Relaxed structures from a DFT study of these cases:
- Si on Ga's site with added H near the interface of amorphous SiO2 on β-Ga2O3(-201)
- Si on Ga's site near the interface of amorphous SiO2 on β-Ga2O3(-201)

They can include metastable forms and reference structures, such as a clean host or a free molecule. Learned potentials proposed many of the starting structures, and made any amorphous part.

A periodic cell (Ga59HO156Si34, charge +2), relaxed in HSE06:
250
Lattice="10.5862 0 0 0.3246 10.5813 0 0 0 27.0751" pbc="T T T"
Ga 4.094 6.83 0.299
Ga 7.985 0.606 0.36
Ga 10.25 2.908 0.654
Ga 1.743 4.774 0.697
O 9.763 1.13 0.849
O 3.492 5.177 0.867
O 5.804 7.182 0.925
O 8.038 9.413 0.906
O 1.407 3.045 1.143
O 8.968 6.546 1.057
O 2.063 0.339 1.22
Ga 6.368 8.847 1.305
O 10.752 8.902 1.272
O 6.939 1.643 1.426
O 3.031 8 1.396
O 4.102 2.395 1.506
O 6.278 4.49 1.494
O 5.131 10.117 1.545
O 9.066 3.862 1.618
O 0.831 5.973 1.73
Ga 4.538 4.104 2.228
Ga 0.131 0.096 2.274
Ga 5.308 1.225 2.333
Ga 7.426 3.242 2.305
Ga 9.022 8.476 2.276
Ga 2.458 2.108 2.418
Ga 6.559 6.121 2.352
Ga 1.477 7.555 2.426
Ga 3.506 9.621 2.405
Ga 9.68 5.474 2.54
O 7.179 8.024 2.984
O 0.763 1.534 3.329
O 1.689 9.319 3.338
O 9.509 10.07 3.273
O 2.959 3.691 3.429
O 5.059 5.695 3.416
O 10.017 7.299 3.429
O 3.456 0.752 3.472
O 5.771 2.884 3.473
O 7.943 5.349 3.47
O 6.334 0.132 3.673
O 8.5 2.3 3.702
O 4.498 8.565 3.708
O 10.685 4.405 3.788
O 2.287 6.563 3.835
Ga 8.013 0.615 4.167
Ga 10.205 2.697 4.201
Ga 1.821 4.836 4.24
Ga 6.164 9.066 4.243
Ga 4.02 6.893 4.268
Ga 1.539 9.408 5.217
Ga 3.4 0.933 5.303
Ga 5.589 3.072 5.269
Ga 7.771 5.213 5.295
Ga 9.933 7.306 5.282
O 5.069 1.416 5.91
O 7.261 3.561 5.915
O 9.442 5.656 5.942
O 1.003 7.781 5.906
O 3.191 9.85 5.884
O 6.579 6.398 6.048
O 8.731 8.499 6.014
O 0.058 0.015 6.051
O 7.878 0.701 6.071
O 2.258 2.132 6.124
O 10.078 2.804 6.103
O 4.445 4.24 6.124
O 1.67 4.919 6.132
O 3.846 7.031 6.132
O 6.007 9.16 6.088
Ga 9.386 10.026 7.013
Ga 6.083 0.354 7.119
Ga 0.688 1.553 7.073
Ga 8.291 2.451 7.083
Ga 2.888 3.671 7.115
Ga 10.497 4.543 7.123
Ga 5.048 5.789 7.087
Ga 2.071 6.666 7.099
Ga 7.192 7.919 7.061
Ga 4.223 8.801 7.121
O 9.476 1.2 8.111
O 3.272 5.417 8.147
O 5.455 7.554 8.12
O 2.676 8.201 8.136
O 7.59 9.651 8.101
O 4.842 10.354 8.133
O 6.764 1.865 8.189
O 1.083 3.314 8.186
O 8.933 3.945 8.22
O 0.519 6.082 8.178
O 8.221 6.841 8.303
O 10.354 8.963 8.319
O 1.66 0.505 8.367
O 3.897 2.64 8.428
O 6.076 4.763 8.38
Ga 9.905 7.273 8.834
Ga 1.483 9.39 8.825
Ga 3.357 0.954 8.943
Ga 5.598 3.078 8.936
Ga 7.768 5.178 8.889
Ga 9.346 1.293 9.928
Ga 7.439 9.741 9.929
Ga 0.941 3.4 10.036
Ga 3.131 5.497 9.98
Ga 5.314 7.607 9.952
O 7.08 7.963 10.491
O 9.111 10.227 10.504
O 0.38 1.764 10.64
O 4.808 5.956 10.56
O 2.607 3.872 10.664
O 1.992 6.749 10.738
O 9.648 7.25 10.749
O 4.261 8.854 10.729
O 1.275 9.367 10.682
O 3.136 1.117 10.782
O 5.716 3.27 10.807
O 7.708 5.39 10.834
O 5.998 0.257 10.852
O 10.336 4.562 10.946
O 8.31 2.289 11.258
Si 7.978 7.019 11.626
Ga 10.197 9.132 11.635
Ga 0.499 6.149 11.675
Ga 2.679 8.357 11.651
Ga 1.471 0.678 11.906
Ga 6.42 1.812 11.869
Ga 8.758 4.103 11.946
Ga 5.759 4.924 11.854
Ga 4.631 10.461 11.906
Ga 3.516 2.797 12.034
O 8.508 8.497 12.46
O 6.476 6.631 12.594
O 2.925 9.963 12.648
O 10.354 0.121 12.659
O 4.778 1.595 12.726
O 0.628 7.833 12.821
Ga 9.145 1.415 12.921
O 4.215 4.42 12.862
O 8.868 6.07 12.893
O 3.575 7.237 12.95
O 1.921 2.275 12.953
O 1.4 5.134 13.011
O 7 3.812 13.154
O 5.654 9.407 13.242
O 7.488 0.76 13.296
O 9.678 3.116 13.338
Ga 7.421 9.584 13.43
Ga 3.066 5.644 13.623
Ga 5.229 7.679 13.578
Ga 0.842 3.518 13.754
Si 8.485 6.557 14.444
Si 0.607 7.867 14.46
O 7.528 7.947 14.718
Si 7.001 3.888 14.824
O 0.877 9.364 14.933
O 1.722 6.841 15.026
O 9.854 7.145 15.051
O 7.823 5.28 15.17
O 4.937 7.244 15.312
O 0.769 4.196 15.446
O 7.672 2.551 15.454
O 5.524 3.994 15.493
O 9.297 0.423 15.576
O 3.176 5.159 15.649
H 7.204 8.078 15.665
Si 1.536 5.492 15.962
Si 0.51 10.441 16.086
O 1.191 1.122 16.284
Si 8.133 1.284 16.356
O 3.253 2.8 16.409
Si 4.208 4.09 16.417
Si 4.871 8.019 16.693
O 6.898 0.334 16.824
O 3.934 9.35 16.761
O 6.45 8.483 16.989
Si 2.16 1.986 17.292
O 0.976 5.966 17.359
O 0.501 9.538 17.408
O 8.907 1.751 17.669
O 4.522 4.579 17.925
O 4.315 7.131 17.923
Si 6.805 9.782 17.945
O 3.112 1.034 18.153
O 8.083 4.147 18.165
Si 3.837 10.077 18.231
O 1.33 2.905 18.329
O 9.169 6.407 18.689
O 5.399 10.033 18.741
Si 4.908 5.914 18.807
O 6.506 6.152 18.792
Si 0.201 6.263 18.762
Si 8.441 2.733 18.852
Si 1.001 9.201 18.916
O 8.032 9.495 18.952
Si 7.918 5.459 19.104
O 2.598 9.434 19.064
O 0.772 7.656 19.285
O 7.072 2.181 19.521
Si 0.638 3.421 19.72
O 0.58 5.034 19.707
O 9.721 2.83 19.82
O 10.558 10.094 19.8
Si 9.013 9.782 20.241
O 4.317 5.927 20.302
O 7.908 4.956 20.63
Si 6.923 1.543 21.02
O 8.081 0.433 21.056
O 1.408 3.027 21.05
O 5.467 0.875 21.228
O 9.11 8.551 21.279
O 3.302 10.275 21.706
Si 4.388 5.59 21.919
O 7.313 2.72 22.046
Si 7.293 4.338 22.01
Si 4.132 0.799 22.149
O 5.732 4.72 22.117
O 3.545 2.283 22.185
Si 2.341 3.324 22.335
O 3.029 4.785 22.288
O 0.873 8.799 22.524
Si 9.816 8.653 22.749
Si 2.156 9.78 22.811
O 4.505 6.86 22.915
O 8.251 4.907 23.163
O 1.197 0.592 23.288
O 9.304 7.337 23.54
O 9.262 9.997 23.483
O 4.578 0.47 23.663
O 1.468 3.099 23.705
O 3.053 9.189 24.011
Si 8.257 6.218 24.113
O 6.721 6.636 24.233
Si 0.916 1.724 24.379
Si 5.207 7.16 24.381
Si 4.394 9.882 24.637
O 9.922 1.596 24.714
O 5.5 8.737 24.68
Si 8.991 0.243 24.871
O 7.678 0.731 25.645
O 8.712 5.814 25.593
O 4.278 6.637 25.579
O 1.649 1.432 25.81
O 9.918 9.706 25.903
O 4.065 10.485 26.106
O 0.227 7.234 26.323
O 1.793 9.378 26.338
Si 2.245 0.177 26.658
O 10.688 4.642 26.732
Si 0.359 8.789 26.693
Si 9.77 6.051 26.761
